[DFT-HSE06] Si-centred dangling bond with O₂Si back-bonds near the interface of SiO2 grown on Si(110), 1.4 Å into the amorphous SiO2 from interface 1, total charge 0, reaction: Si• + HCl → Si-Cl + H (remark: one path at one site in one model; not checked against measurements): energy of the initial state relative to the neutral dangling bond alone and HCl in the gas = 0.64 eV, energy of the transition state relative to the neutral dangling bond alone and HCl in the gas = 1.32 eV, energy of the final state relative to the neutral dangling bond alone and HCl in the gas = 0.63 eV, reaction energy from separated reactants to separated products = 0.50 eV
[LC-ωPBE] a Si dangling bond (backed by three Si) near the interface of SiO2 on Si0.75Ge0.25(001) strained to Si, 0.8 Å into the Si0.75Ge0.25 from interface 2, total charge 0, reaction: Si• + HCl → Si-Cl + H (remark: one path at one site in one model; the released atom ends up bonded, not free; not checked against measurements): energy of the initial state relative to the neutral dangling bond alone and HCl in the gas = 1.39 eV, energy of the transition state relative to the neutral dangling bond alone and HCl in the gas = 2.10 eV, energy of the final state relative to the neutral dangling bond alone and HCl in the gas = 0.51 eV, reaction energy from separated reactants to separated products = 1.13 eV